Calculated properties

Task: estimate the r2SCAN result for tetragonal Ti3HfPb4O12 (I4mm, no. 107).
Answer: lattice thermal conductivity in its best direction at 300 K by the Boltzmann equation in r2SCAN 2.30 W/(m K)

Task: estimate the r2SCAN result for tetragonal GaHg2AgS4 (I-42m, no. 121).
Answer: lattice thermal conductivity in its best direction at 300 K by the Boltzmann equation in r2SCAN 0.42 W/(m K) and rise in the lattice thermal conductivity in r2SCAN at 300 K with one isotope of each element 0.61 %

Task: estimate the r2SCAN+rVV10 result for orthorhombic Ni3K2Se4 (Fddd, no. 70).
Answer: lattice thermal conductivity in its best direction at 300 K by the Boltzmann equation in r2SCAN 2.19 W/(m K)

Task: estimate the r2SCAN result for rhombohedral Al4ZnAs4Se (R3m, no. 160).
Answer: lattice thermal conductivity in its best direction at 300 K by the Boltzmann equation in r2SCAN 27.74 W/(m K)

Q: What does r2SCAN+rVV10 give for orthorhombic Cd3Te2Se (Imm2, no. 44) (temperature: 300)?
A: The lattice thermal conductivity in its best direction at 300 K by the Boltzmann equation in r2SCAN is 4.10 W/(m K), the mean lattice thermal conductivity with one isotope of each element at 300 K by the Boltzmann equation in r2SCAN is 3.94 W/(m K), the share of the heat-carrying phonons' scattering that is by four-phonon collisions at 300 K by the Boltzmann equation in r2SCAN is 29.1 %, the free path beyond which half of the heat is carried at 300 K by the Boltzmann equation in r2SCAN is 172.7 nm, the lattice thermal conductivity along a at 300 K by the Boltzmann equation in r2SCAN is 4.10 W/(m K) and the lattice thermal conductivity along b at 300 K by the Boltzmann equation in r2SCAN is 3.65 W/(m K).

Q: What does r2SCAN give for orthorhombic Sn7Ti3O20 (Cmmm, no. 65)?
A: The lattice thermal conductivity in its best direction at 300 K by the Boltzmann equation in r2SCAN is 18.71 W/(m K).

Task: estimate the r2SCAN result for M'-type TaLuO4.
Answer: lattice thermal conductivity in its best direction at 300 K by the Boltzmann equation in r2SCAN 6.12 W/(m K)

Q: What does r2SCAN+rVV10 give for tetragonal ZnAg2GeTe4 (I-4, no. 82)?
A: The lattice thermal conductivity in its best direction at 300 K by the Boltzmann equation in r2SCAN is 1.28 W/(m K).

Task: estimate the r2SCAN result for SrAl4O7 (C2/c).
Answer: lattice thermal conductivity in its best direction at 300 K by the Boltzmann equation in r2SCAN 10.95 W/(m K)

Task: estimate the r2SCAN+rVV10 result for rhombohedral PbSi3Te4 (R3m, no. 160).
Answer: lattice thermal conductivity in its best direction at 300 K by the Boltzmann equation in r2SCAN 1.13 W/(m K)

Task: estimate the r2SCAN result for orthorhombic Zn2HgTe3 (Imm2, no. 44) (temperature: 300).
Answer: lattice thermal conductivity in its best direction at 300 K by the Boltzmann equation in r2SCAN 2.64 W/(m K), mean lattice thermal conductivity with one isotope of each element at 300 K by the Boltzmann equation in r2SCAN 2.21 W/(m K), share of the heat-carrying phonons' scattering that is by four-phonon collisions at 300 K by the Boltzmann equation in r2SCAN 25.6 %, free path beyond which half of the heat is carried at 300 K by the Boltzmann equation in r2SCAN 73.4 nm, lattice thermal conductivity along a at 300 K by the Boltzmann equation in r2SCAN 2.64 W/(m K) and lattice thermal conductivity along b at 300 K by the Boltzmann equation in r2SCAN 1.92 W/(m K)

Task: estimate the r2SCAN result for Sr2ZnS3 (Pnma).
Answer: lattice thermal conductivity in its best direction at 300 K by the Boltzmann equation in r2SCAN 3.01 W/(m K)

Task: estimate the r2SCAN result for Cu4TiTe4 (P-43m) (temperature: 300).
Answer: lattice thermal conductivity in its best direction at 300 K by the Boltzmann equation in r2SCAN 5.05 W/(m K), mean lattice thermal conductivity with one isotope of each element at 300 K by the Boltzmann equation in r2SCAN 5.10 W/(m K), share of the heat-carrying phonons' scattering that is by four-phonon collisions at 300 K by the Boltzmann equation in r2SCAN 11.8 %, free path beyond which half of the heat is carried at 300 K by the Boltzmann equation in r2SCAN 139.8 nm, lattice thermal conductivity along a at 300 K by the Boltzmann equation in r2SCAN 5.05 W/(m K) and lattice thermal conductivity along b at 300 K by the Boltzmann equation in r2SCAN 5.05 W/(m K)

Q: What does r2SCAN+rVV10 give for rhombohedral ordered GeTe0.75Se0.25 (R3m, no. 160)?
A: The lattice thermal conductivity in its best direction at 300 K by the Boltzmann equation in r2SCAN is 2.52 W/(m K).

Q: What does r2SCAN give for K2AsS3 (C2/m)?
A: The lattice thermal conductivity in its best direction at 300 K by the Boltzmann equation in r2SCAN is 1.04 W/(m K) and the rise in the lattice thermal conductivity in r2SCAN at 300 K with one isotope of each element is 0.52 %.

Task: estimate the r2SCAN result for monoclinic Ga2Ca3P4 (C2/c, no. 15).
Answer: lattice thermal conductivity in its best direction at 300 K by the Boltzmann equation in r2SCAN 2.33 W/(m K)